Simulation summary

compound  symmetry  case  theory  remark  WF [eV]  lab value
BaCaZn  P4/mmm  (110) surface, 10.9 Å film  r2SCAN  -  2.59  -
C2 Ti1 V1  -  thin (11-20)-oriented layer, roughly 7 angstroms thick, using the ordered phase's crystallographic axes  r2SCAN  doubtful  4.06  -
Fe1 Ni4  -  thin (100)-oriented layer, approximately 7 Å thick, {211} in cubic notation, with cobalt replacing the outermost nickel  PBEsol  -  4.72  -
tetragonal Cu4 Pt5  I4/mmm  (110) surface, 11.4 Å thick film  r2SCAN  -  5.42  -
Ni4 Pd1  -  thin (110)-oriented layer, thickness ≈ 9 Å, indexed as {100} in the underlying cubic cell  HSE06  doubtful: the run may have ended in a false, metastable or unconverged electronic or spin state  4.48  -
tetragonal Cr1 Ga1 Mn2  P4/mmm  (110) surface, 4.0 Å thick film  r2SCAN  -  4.37  -
Ag1 Fe2 Pd6  -  thin (001)-oriented layer, about 8 Å thick, orientation given in the ordered crystal's axes, with cobalt in place of the outermost iron  r2SCAN  -  4.61  -
hexagonal C2 Hf4 In1 Zn1  P-6m2  (11-20) surface, 6.5 Å thick film  r2SCAN  -  3.33  -
orthorhombic Nb1 P1 Ta2  Cmcm  (010) surface, 14.4 Å thick film  PBEsol  -  4.49  -
Ta  Im-3m  (001) surface, 4.9 Å film  WC  -  3.82  work function = 4.15 eV (single crystal, (001) face)
Zr2PdAl2  P4/mbm  (100) surface, 9.7 Å film  PBEsol  -  3.57  -
cubic Cu2 Hf1 In1  Fm-3m  (110) surface, 6.7 Å thick film  LDA  -  4.78  -